Computed values

* amorphous indium zinc oxide (In:Zn = 5:1 in atomic ratio) with interstitial hydrogen, N = 174 atoms, sample 3: HSE06 (relaxed in HSE06) (remark: a learned potential made the glass; the activation energy is too high, to judge by measurements; corrected for the glass's own relaxation) long-range migration barrier from the lowest-energy site, charge state +1 1.10 eV
* a-In–Ga–Zn–O with cation ratio In:Ga:Zn = 1:1:2, Zn atom (with a share of the trapped electrons; neighbours O at 1.94, 2.05 and 2.23 Å; nearest metal In at 2.68 Å; 1.95 Å from the defect) at an O vacancy with one H 4.8 Å away (charge -1; as H on metal; the missing O was bonded to 1 In and 2 Zn; the metals nearest to the vacant site are In at 1.4 Å, Zn at 2.0 Å, Zn at 2.5 Å, Zn at 3.1 Å and Zn at 3.3 Å): LAK ΔSCF on r2SCAN geometries (remark: not checked against measurements; a learned potential made the glass; metals trap two of the electrons, and in HSE06 such forms are almost never as stable as charge +1; without the cell's charged background, about 0.2 eV higher per unit of positive charge) core-electron binding energy shift ΔCEBE of Zn 2p from the Zn mean in the defect-free film 0.03 eV
* H₂S-covered zinc-blende ZnS(110) (one molecule per topmost Zn, degree of dissociation into SH and H equal to 1/3), band of the S-H stretch of SH bonded to Hf and Zn (2 modes per cell) at the reacting site after the step S-H* + HfCl4 → S-HfCl3* + HCl, simulation cell of 1.2 nm²: PBEsol (remark: the product may have lower forms) harmonic vibrational frequency (intensity-weighted average) 2596 cm⁻¹
* thermal ALD of Cu on Cu(111) from Cu(dmap)2, then CH3CH2I, then H2, doses: 10 Pa for 2 s then 100 Pa for 10 s then 100 Pa for 10 s, with 5 s purges, dmap: 1-dimethylamino-2-propoxide: a mean-field microkinetic model on r2SCAN+rVV10//rev-vdW-DF2 (worse than guessing on published processes) (remark: this model missed its lab check; deposition by the precursor itself is probably false at low temperatures; the precursor already loosens a ligand as it lands; the model has no sink for the precursor's carbon, so any that stays limits growth; unlimited, CVD-like growth from an endless supply of gas, with solid C favoured) net per-cycle Cu growth at 400 °C 120000 atoms/nm²